With ωB97X-D3(BJ), we obtain for the reactant complex of the gas-phase ligand exchange Cu(dmap)2 + SiH3N(CH3)2 → Cu(N(CH3)2)(dmap) + SiH3OCH(CH2N(CH3)2)(CH3) (doublet; dmap: 1-dimethylamino-2-propoxide) a Cu-O distance (bond that the reaction breaks) of 1.91 Å, a Cu-O Mayer bond order (bond that the reaction breaks) of 0.95, a Si-N distance (bond that the reaction breaks) of 1.77 Å, a Si-N Mayer bond order (bond that the reaction breaks) of 0.91, a Cu-N distance (bond that the reaction forms) of 2.25 Å and a Cu-N Mayer bond order (bond that the reaction forms) of 0.23.
Calculations on gaseous Cu(dmae)2 (name: bis(2-dimethylaminoethoxo)copper) with ωB97X-D3(BJ) yield a Cu-O distance (center to ligand) of 1.878 Å, a Cu-N distance (center to ligand) of 2.064 Å, a N-Cu-N angle of 179 degrees, a smallest N-Cu-O angle of 87 degrees, a largest N-Cu-O angle of 93 degrees and a O-Cu-O angle of 176 degrees.